Calculated properties

| formula | space group | case | theory | remark | result |
|---|---|---|---|---|---|
| HCO adsorbed on the Mo(321) surface at an ethylbenzene precoverage of 1.2 nm⁻² | - | 1.67 nm² cell, PhEt: ethylbenzene | rev-vdW-DF2 | - | minimum bond length from adsorbed-species carbon to surface molybdenum 2.13 Å; minimum bond length from adsorbed-species oxygen to surface molybdenum 2.08 Å; adsorbate C–H bond length 1.10 Å; adsorbate C–O bond length 1.44 Å |
| HfZrO4 (HZO) | #65 | substitutional Ca on the Zr site | r2SCAN with HSE06 band edges + a polaron self-interaction correction | the host's gap may be too narrow; the carriers probably lie mostly on the host's atoms | trap level E_t − E_v (−1/−2) 0.82 eV; trap depth E_c − E_t (−1/−2) 4.48 eV |
| substrate-free HfO2 film 8 cation layers thick, cut parallel to the (112) plane of the tetragonal P42/nmc crystal | - | Miller indices referred to a 3.6 × 3.6 × 5.2 Å cell, 3 HCl adsorbed per 36 Å² surface cell on each side | PBEsol on r2SCAN+rVV10 geometries | not checked against measurements; it may have no barrier to the lower form; only metastable | surface energy (mean of both faces, relative to the crystal and free HCl at 0 K) -0.4 J/m^2; energy above the monoclinic bulk (space group P21/c), with HCl referenced to the free molecule at 0 K 34.8 meV per cation |
| (101) α-cristobalite SiO2 bearing 4.9 CH3 groups bonded to Si per nm² | - | etch step (*O)3Si(CH3) + HF(g) → (*O)2SiF(CH3) + *OH (HF breaking the Si-O back bond), cell area 1.63 nm² | r2SCAN+rVV10 | - | ZPE correction to E_ads (before reaction) 0.07 eV; zero-point term in the energy of reaction, referenced to the separated reactants 0.13 eV |
| hydrogen-terminated silicon (111) surface (one H per topmost atom) after replacing 5.2 hydrogen atoms per square nanometer with iodine | - | recoil ejection of SiI from the surface, whole SiI group kicked along the outward surface normal, 3 Si–Si bonds to the surface, group's Si atom 2.45 Å below the topmost atom, 1.15 nm² cell, 0 K | r2SCAN molecular dynamics | this method missed its lab check on differences between elements' cohesive energies; a weaker kick already tears the group apart; the threshold for a recoil of one of its atoms alone could be quite different | threshold recoil energy (at which the Si leaves as Si) 28.4 eV |
| gaseous AuMe(PMe3) | - | name: methyl(trimethylphosphine)gold | binary-encounter-Bethe (BEB) theory on G0W0 levels//ωB97X-D3(BJ) | not checked against measurements | electron-impact total ionization cross section (TICS) at 10 eV 0.561 Å²; electron-impact total ionization cross section (TICS) at 12 eV 1.99 Å²; electron-impact total ionization cross section (TICS) at 15 eV 4.86 Å²; electron-impact total ionization cross section (TICS) at 20 eV 10.4 Å²; electron-impact total ionization cross section (TICS) at 30 eV 18.0 Å²; electron-impact total ionization cross section (TICS) at 50 eV 23.6 Å² |
| N substituting for O near the a-SiO2/a-InGaZnO4 interface | - | 6.5 Å into the amorphous InGaZnO4 from interface 1, at a site bonded to 1 Ga + 1 In + 1 Zn, Fermi level at the VBM of amorphous InGaZnO4, against N2 molecules and O2 molecules | hybrid DFT (HSE06) | one site in one model; includes a wider rearrangement of the stack; its depth differs with its charge; not checked against measurements | formation energy of the +1 charge state 2.60 eV |
| RuSi (ruthenium monosilicide) | #221 | substitutional Ni on the Ru site | optB86b-vdW on r2SCAN geometries | not checked against measurements | solution energy of Ni relative to bulk Ni and bulk Ru 1.36 eV |
| m-zirconium dioxide | - | defect pair of substitutional Cl on the O site and substitutional Hf on the Zr site, charge 0, spin 1/2, on the O site with 3 Zr at a mean 2.09 Å, about C1 symmetry, nucleus: Zr with 7 O at 2.06 to 2.30 Å, 3.3 Å from the atom with the most spin | PBEsol on HSE06 geometries | hardly checked against measurements for such a metal; much of the isotropic part may be the PAW potential's error; the isotropic part is numerically unsure by about 3 MHz; the orbital term is left out, and may be large; the isotropic part lacks core polarization | ⁹¹Zr Fermi contact term A_iso 3.75 MHz |
| molybdenite (molybdenum disulphide) | #194 | defect pair of substitutional F on the S site and substitutional Se on the S site, 2H polytype, at the measured lattice, charge +1, atom: F with 3 Mo at 2.21 Å and 1 S at 2.80 Å, part of the defect | HSE06 ΔSCF on r2SCAN geometries | such values missed their lab check, which had only other elements | F 1s core-level binding energy shift relative to substitutional F on the S site in charge state -1 2.67 eV |
| lone Y atom on a free-standing 1H-MoS2 sheet, one layer thick, with Nb substituting for one Mo | - | at the top of the penetration barrier | r2SCAN+rVV10 | - | nearest-neighbor Y–Nb distance 2.81 Å; ΔE_def(sheet) 8.25 eV |
| the reaction (CH3)3CNH2* → CH3C(CH2)(CH3)NH2* + H* on Ir(111) precovered with 2.9 CH2CHCH2 per nm² | - | 1.03 nm² cell | RPBE//rev-vdW-DF2 | any barrier to entering the layer is left out | transition-state level on the energy profile, with the gas-phase reactant as zero 1.81 eV |